crystal; symmetry; system; method; remark; result; expt.
InGa2Sb3; #119; -; DFT-r2SCAN; without LO-TO splitting; ω_max(Γ) 216 cm-1; -
stannite Cu2ZnSiTe4; I-42m; at 1.5 GPa; PET-OMat-S (machine-learned potential); -; lowest zone-center optical phonon frequency (negative if imaginary) 49.77 cm-1; -
CaRh2C2; Fddd; -; r2SCAN+SOC; -; mean atomic volume 13.6 Å^3/atom; -
SnHg3S4; #215; -; DFT-HSE06; -; mean atomic volume 27.8 Å^3/atom; -
LiAuTe; P63mc; -; mBEEF; -; mean atomic volume 21.5 Å^3/atom; -
YBO2S; #36; -; DFT-r2SCAN; -; mean atomic volume 18.4 Å^3/atom; -
CdSnZn2Te4; #82; uniaxial [001] strain of -1.5%; evGW@r2SCAN; -; computed energy gap 1.15 eV; -
Sb2Te2Se; #11; -; r2SCAN+D3(BJ); doubtful: it includes the strain energy of another functional's geometry; formation energy per atom -0.11 eV atom⁻¹; -
ZrScRh10; C2/m; -2.25% uniaxial strain along [100]; PET-OMAD-S (machine-learned potential); without LO-TO splitting; ω_max(Γ) 263 cm-1; -
ordered Ru2NiAl1.5Ga1.5; #139; -; OFR2; -; mean atomic volume 12.8 Å^3/atom; -
Cd6STe5; #21; -; DFT-r2SCAN; -; hole effective mass (harmonic mean over directions) 0.225 m0; -
C54 RuAl2; -; under 8 GPa; revTPSS; doubtful: the gap is so narrow that the bands may be crossed or inverted; computed minimum direct band gap 1.299 eV; -
WMo3N4; Cmm2; -; DFT-r2SCAN; -; formation energy per atom -0.36 eV atom⁻¹; -
Ba2HfS4; #139; ε_biax = -2.25% in the (001) plane; DFT (LDA); -; "energy relative to the unstrained structure 14.27 meV atom⁻¹; half-trace of the in-plane stress tensor (compression negative) -4.077 GPa"; -
2H-WSe2; -; [11-20], [0001] shear strain component = +4.5%; HSE06+D3; -; computed energy gap 1.52 eV; unstrained WSe2 (P63/mmc): band gap 1.2 eV (indirect)
B2NP; R3m; +0.75% biaxial strain in the (0001) plane; DFT-r2SCAN; -; lowest zone-center optical phonon frequency (negative if imaginary) 201.2 cm-1; -
MoPt2; #71; uniaxial [010] strain of -1%; DFT-HSE06; -; computed energy gap 0.00 eV; -
Ga3AsSb2; #36; -; DFT-PBEsol; without LO-TO splitting; ω_max(Γ) 250 cm-1; -
tetragonal SrCuO2; -; ε_biax = -0.8% in the (001) plane; optPBE-vdW; -; lowest zone-center optical phonon frequency (negative if imaginary) 142.2 cm-1; -
Ga2B2N2SbAs; Cm; -; DFT-r2SCAN; -; density of electronic states g(E) within roughly 0.2 eV on either side of the Fermi level 0.066 states/eV per atom; -
CdZn2S3; #156; under biaxial strain of +2.4% in the (11-20) plane, other dimensions fixed; DFT-PBEsol; -; "hole effective mass (harmonic mean over directions) 0.380 m0; energy relative to the unstrained structure 11.16 meV atom⁻¹; half-trace of the in-plane stress tensor (compression negative) 3.644 GPa"; -
ordered Cd0.5Zn0.5Se0.25Te0.75; #156; -; DFT-r2SCAN; -; computed energy gap 0.65 eV; -
FrRbAg2Te2; P-3m1; -; DFT-PBEsol; -; mean atomic volume 35.2 Å^3/atom; -
CaTiPt2Al; #119; -; DFT-HSE06; -; density of electronic states g(E) within roughly 0.2 eV on either side of the Fermi level 0.634 states/eV per atom; -
KLiZrF6; P312; -; DFT-HSE06; doubtful; electron effective mass m* 5.74 m0; -
Ti3Ir2NiGa2Al; Amm2; -; DFT-r2SCAN; -; formation energy per atom -0.83 eV atom⁻¹; -
GeCl3; #148; -; SCAN+rVV10; -; formation energy per atom -1.04 eV atom⁻¹; -
Ca2MgNSb; P4/mmm; -; SCAN+rVV10; -; formation energy per atom -1.11 eV atom⁻¹; -
PbTa2O6; C2/m; -; rVV10; -; electron effective mass m* 1.00 m0; -
TaTiMo10; #2; -; DFT-PBEsol; -; density of electronic states g(E) within roughly 0.4 eV on either side of the Fermi level 0.543 states/eV per atom; -
Ca2H2O2ClBr; #156; constrained to the Pb2H2O2ClBr lattice; DFT-r2SCAN; without LO-TO splitting; ω_max(Γ) 3744 cm-1; -
ordered In0.5Ga0.25Al0.25N; #160; -; DFT-r2SCAN; -; formation energy per atom -0.50 eV atom⁻¹; -